| crystal | symmetry | case | functional | remark | result |
|---|---|---|---|---|---|
| Nb2IrAl3 | - | (10-10) surface slab, ~9 Å thick, indexed on the ordered crystal's axes | hybrid DFT (HSE06) | - | density of states within about 0.2 eV of the Fermi energy 0.354 states/eV per atom |
| (11-20) Sc3HfC2Sb2 surface | P3m1 | d_slab = 8.4 Å | r²SCAN+SOC | - | density of states within about 0.2 eV of the Fermi energy 0.379 states/eV per atom |
| HfMoSn3Se10 | Cm | isolated sheet, 1 ML | vdW-DF-cx | - | density of states within about 0.2 eV of the Fermi energy 0.269 states/eV per atom |
| YbAl2Ge2 | - | (0001) surface slab, ~14 Å thick | rMS-RPBEl | doubtful | density of states within about 0.2 eV of the Fermi energy 0.096 states/eV per atom |
| (010) FePd2Ni6 surface | C2/m | d_slab = 3.6 Å | hybrid DFT (HSE06) | - | density of states within about 0.2 eV of the Fermi energy 0.233 states/eV per atom; spin polarization near EF -12.27 %; maximum spin magnetic moment on a single atom 3.497 μ_B |
| (10-10) Mg2Pd3Sn surface | P-3m1 | d_slab = 7.8 Å | DFT-PBEsol | - | density of states within about 0.2 eV of the Fermi energy 0.425 states/eV per atom |
| (010) Sr3Au4Al2 surface | C2/m | d_slab = 4.6 Å | hybrid DFT (HSE06) | - | density of states within about 0.2 eV of the Fermi energy 0.479 states/eV per atom |
| NbF4 | I4/mmm | sheet, 3 layers | DFT (LDA) | doubtful: the average over energy may be far from the value at the Fermi level itself, and can even change the other way | density of states within about 0.2 eV of the Fermi energy 0.660 states/eV per atom |
| RhGe4 | P3121 | (10-10) surface, 14.3 Å film | optPBE-vdW | - | density of states within about 0.2 eV of the Fermi energy 0.332 states/eV per atom |
| (11-20) V6Mo surface | R-3 | d_slab = 11.1 Å | DFT (r2SCAN) | - | density of states within about 0.2 eV of the Fermi energy 1.431 states/eV per atom |
| La3Y2 | - | (10-11) surface slab, ~9 Å thick ({733} of the parent cubic lattice) | hybrid DFT (HSE06) | - | density of states within about 0.2 eV of the Fermi energy 1.196 states/eV per atom |
| (10-10) VRu3 surface | P63/mmc | d_slab = 14.0 Å | hybrid DFT (HSE06) | - | density of states within about 0.2 eV of the Fermi energy 0.860 states/eV per atom |
| RuTlOCl4 | C2/m | isolated sheet, 2-layer slab | hybrid DFT (HSE06) | - | density of states within about 0.2 eV of the Fermi energy 0.335 states/eV per atom |
| RhAgTe4 | P2/m | - | r²SCAN+SOC | - | density of states within about 0.2 eV of the Fermi energy 0.340 states/eV per atom |
| SrCa2Zn2 | Cmmm | - | rev-vdW-DF2 | - | density of states within about 0.2 eV of the Fermi energy 0.808 states/eV per atom |
| YPd5Al2 | I4/mmm | (100) surface, 4.1 Å film | BEEF-vdW | doubtful | density of states within about 0.2 eV of the Fermi energy 0.586 states/eV per atom |
| (110) CoPtCu surface | P4mm | d_slab = 3.8 Å | DFT-PBEsol | - | density of states within about 0.2 eV of the Fermi energy 0.879 states/eV per atom; spin polarization near EF -54.24 %; maximum spin magnetic moment on a single atom 2.002 μ_B |
| Pd3Te | - | (110) surface slab, thickness ~14 Å, Pt replacing the outermost Pd atoms | HSEsol | doubtful: the cells may differ in a second way, such as a distortion that only some of them made, so their differences needn't come from the stated change | density of states within about 0.2 eV of the Fermi energy 0.406 states/eV per atom |
| (001) MoNi2 surface | Cmcm | d_slab = 4.2 Å | DFT (r2SCAN) | - | density of states within about 0.2 eV of the Fermi energy 0.927 states/eV per atom |
| YPtAg | - | (010) surface slab, ≈14-Å-thick layer with the outermost Y substituted by Nd, indices in the ordered crystal's lattice basis | DFT (r2SCAN) | doubtful: the cell isn't fully relaxed | density of states within about 0.2 eV of the Fermi energy 1.026 states/eV per atom; spin polarization near EF 55.43 %; maximum spin magnetic moment on a single atom 3.343 μ_B |
| Ru4PdSi5 | P4/mmm | - | DFT-PBEsol | - | density of states within about 0.2 eV of the Fermi energy 0.207 states/eV per atom; Voigt–Reuss–Hill shear modulus 99.05 GPa; E_Hill 262.6 GPa; C11 459.5 GPa; C12 142.2 GPa; C13 175.3 GPa |
| Mg3AgCu2 | P4/mmm | - | r²SCAN+SOC | - | density of states within about 0.2 eV of the Fermi energy 0.308 states/eV per atom |
| CoTeI | Pmmn | sheet, 3 layers | DFT (LDA) | - | density of states within about 0.2 eV of the Fermi energy 0.511 states/eV per atom |
| Zr2InN | Cmcm | (001) surface, 4.6 Å film | hybrid DFT (HSE06) | - | density of states within about 0.2 eV of the Fermi energy 0.354 states/eV per atom |